{"compound": "Mg3La4Ag", "space_group": "P4/mmm", "system": "neutral V_Ag, 32-atom supercell, referenced to the pure elements", "method": "r2SCAN+SOC", "remark": "doubtful: it includes the strain energy of another functional's geometry", "ΔEf [eV]": 1.23}
{"compound": "Ba2ZrPdO6", "space_group": "Fm-3m", "system": "neutral V_Zr, 40-atom supercell, referenced to the pure elements", "method": "N12", "ΔEf [eV]": 13.72}
{"compound": "ordered Sn0.5Ge0.5S0.5Se1.5", "space_group": "P3m1", "system": "neutral V_Se (site 1 of 6), 36-atom supercell, referenced to the pure elements", "method": "r2SCAN+rVV10", "remark": "doubtful: it includes the strain energy of another functional's geometry", "ΔEf [eV]": 1.59}
{"compound": "SrAu3Ag2", "space_group": "P6/mmm", "system": "neutral V_Au, 36-atom supercell, referenced to the pure elements", "method": "r²SCAN", "remark": "doubtful", "ΔEf [eV]": 1.03}
{"compound": "PdTa2Te6", "space_group": "C2/m", "system": "neutral V_Ta, 27-atom supercell, referenced to the pure elements", "method": "SCAN+rVV10", "remark": "doubtful: it includes the strain energy of another functional's geometry", "ΔEf [eV]": 2.93}
{"compound": "TlAlI4", "space_group": "P21/c", "system": "neutral Cu interstitial, 24-atom cell, from the pure elements", "method": "GGA-PBEsol", "remark": "doubtful: the cell isn't fully relaxed", "ΔEf [eV]": 2.05}
{"compound": "RbLaSiC4N8", "space_group": "I-4", "system": "neutral V_N (3-fold site), 30-atom supercell, referenced to the pure elements", "method": "r²SCAN", "ΔEf [eV]": 3.18}
{"compound": "Pd6InSb", "space_group": "P-6m2", "system": "neutral N_i, 24-atom supercell, referenced to the pure elements", "method": "GGA-PBEsol", "ΔEf [eV]": 2.57}
{"compound": "Sn6GeSi3", "space_group": "R3m", "system": "neutral Sn vacancy (site 1 of 6), 30-atom cell, from the pure elements", "method": "PET-OMat-S (machine-learned potential)", "remark": "doubtful: a label or description may not fit the structure that was computed", "ΔEf [eV]": 2.40}
{"compound": "ordered Zr0.75Ti0.25O2", "space_group": "I-42m", "system": "neutral V_O (3-fold site), 24-atom supercell, referenced to the pure elements", "method": "GGA-PBEsol", "ΔEf [eV]": 5.80}
{"compound": "MgCu3Zn9", "space_group": "P-1", "system": "neutral V_Zn (12-fold site), 26-atom supercell, referenced to the pure elements", "method": "N12", "remark": "doubtful: it includes the strain energy of another functional's geometry", "ΔEf [eV]": 0.80}
{"compound": "ordered Sc0.2In0.4Al0.4N", "space_group": "Cm", "system": "neutral Sc_Al (site 2 of 2), 30-atom supercell, referenced to the pure elements", "method": "r²SCAN", "ΔEf [eV]": -1.83}